DFT results

| Compound | Space group | System | Method | Result |
|---|---|---|---|---|
| WNbSTe3 | P3m1, #156 | neutral W vacancy (V_W), periodic cell with 24 atoms | rev-vdW-DF2 | mean outward shift of the defect site's first shell of neighbours 0.008 Å; largest shift of a host atom 0.175 Å |
| Hf4C3N | Pm-3m, #221 | neutral C on the N site (C_N), periodic cell with 32 atoms | PBE | mean outward shift of the defect site's first shell of neighbours -0.010 Å; largest shift of a host atom 0.010 Å |
| 1T-titanium diselenide | - | neutral Ti vacancy (V_Ti), periodic cell with 27 atoms | PBE+D3(BJ) | mean outward shift of the defect site's first shell of neighbours 0.003 Å; largest shift of a host atom 0.042 Å |
| Ti3Hf3N4O6 | Cm, #8 | neutral Hf vacancy (V_Hf) (site 1 of 3), periodic cell with 48 atoms | PBEsol | mean outward shift of the defect site's first shell of neighbours 0.104 Å; largest shift of a host atom 0.247 Å |
| SnInAg6 | P4/mmm, #123 | neutral Ag vacancy (V_Ag) (next to 8 Ag and 4 Sn), periodic cell with 32 atoms | PBEsol | mean outward shift of the defect site's first shell of neighbours -0.035 Å; largest shift of a host atom 0.061 Å |
| Sc2CoLi | Fm-3m, #225 | neutral Sc on the Li site (Sc_Li), periodic cell with 32 atoms | r2SCAN | mean outward shift of the defect site's first shell of neighbours 0.097 Å; largest shift of a host atom 0.097 Å |
| ZnCdMg2O4 | P3m1, #156 | neutral Mg vacancy (V_Mg) (site 2 of 2), periodic cell with 32 atoms | PBEsol | mean outward shift of the defect site's first shell of neighbours 0.249 Å; largest shift of a host atom 0.260 Å |
| Ge8S2Se3Te3 | Pm, #6 | neutral Ge vacancy (V_Ge) (site 5 of 8), periodic cell with 32 atoms | rVV10 | mean outward shift of the defect site's first shell of neighbours 0.386 Å; largest shift of a host atom 1.117 Å |
| Cu3Ca2Ba2HgO8 | P4/mmm, #123 | neutral Cu vacancy (V_Cu) (site 2 of 2), periodic cell with 32 atoms | PBE | mean outward shift of the defect site's first shell of neighbours 0.116 Å; largest shift of a host atom 0.116 Å |
| A15 niobium-germanium | - | neutral Nb vacancy (V_Nb), periodic cell with 32 atoms | PBEsol | mean outward shift of the defect site's first shell of neighbours 0.003 Å; largest shift of a host atom 0.196 Å |
| GaIn7AsSb7 | P1, #1 | neutral Sb on the In site (Sb_In) (site 6 of 7), periodic cell with 32 atoms | PBEsol | mean outward shift of the defect site's first shell of neighbours 0.112 Å; largest shift of a host atom 0.169 Å |
| CuAl | R-3m, #166 | neutral Al vacancy (V_Al), periodic cell with 32 atoms | PBEsol | mean outward shift of the defect site's first shell of neighbours -0.024 Å; largest shift of a host atom 0.064 Å |
| zirconia | Pnma, #62 | neutral O vacancy (V_O) (2-fold site), periodic cell with 24 atoms | PBEsol | mean outward shift of the defect site's first shell of neighbours -0.086 Å; largest shift of a host atom 0.184 Å |
| Ni3MnF8 | P2/m, #10 | neutral Ni vacancy (V_Ni) (site 1 of 2), periodic cell with 24 atoms | PBEsol | mean outward shift of the defect site's first shell of neighbours 0.184 Å; largest shift of a host atom 0.249 Å |
| WMoZrHf3N6 | R3, #146 | neutral Mo vacancy (V_Mo), periodic cell with 48 atoms | r2SCAN | mean outward shift of the defect site's first shell of neighbours 0.102 Å |
| AlIn2P2As | P-3m1, #164 | neutral Al vacancy (V_Al), periodic cell with 24 atoms | LDA | mean outward shift of the defect site's first shell of neighbours 0.077 Å; largest shift of a host atom 0.079 Å |
| magnesium germanium nitride | R3m, #160 | neutral Ge on the Mg site (Ge_Mg), periodic cell with 28 atoms | PBEsol | mean outward shift of the defect site's first shell of neighbours -0.125 Å; largest shift of a host atom 0.153 Å |
| Mo2W2S5Se3 | P3m1, #156 | neutral Mo vacancy (V_Mo) (site 1 of 2), periodic cell with 36 atoms | r²SCAN+D3(BJ) | mean outward shift of the defect site's first shell of neighbours 0.093 Å; largest shift of a host atom 0.167 Å |
| InAlSc4N6 | C2/m, #12 | neutral N vacancy (V_N) (next to 2 Al, 1 In and 3 Sc), periodic cell with 24 atoms | PBE | mean outward shift of the defect site's first shell of neighbours 0.057 Å; largest shift of a host atom 0.340 Å |
| tungsten diselenide | P6_3/mmc, #194 | neutral W vacancy (V_W), (0001)-oriented, in-plane biaxial strain of -4.5%, supercell size 24 atoms | PBE+D3(BJ) | mean outward shift of the defect site's first shell of neighbours -0.099 Å; largest shift of a host atom 0.103 Å |
| Al3Ag2Ni | P4/mmm, #123 | neutral Al on the Ni site (Al_Ni), periodic cell with 24 atoms | PBE | mean outward shift of the defect site's first shell of neighbours 0.112 Å; largest shift of a host atom 0.114 Å |
| InScSi2O7 | C2, #5 | neutral Si vacancy (V_Si), periodic cell with 33 atoms | PBEsol | mean outward shift of the defect site's first shell of neighbours 0.361 Å; largest shift of a host atom 1.302 Å |
| AlGa3P3As | R3m, #160 | neutral Ga vacancy (V_Ga) (site 3 of 3), periodic cell with 32 atoms | PBE | mean outward shift of the defect site's first shell of neighbours -0.042 Å; largest shift of a host atom 0.103 Å |
| AlCrMoC | P6_3mc, #186 | neutral Cr vacancy (V_Cr), periodic cell with 32 atoms | PBEsol | mean outward shift of the defect site's first shell of neighbours -0.044 Å; largest shift of a host atom 0.065 Å |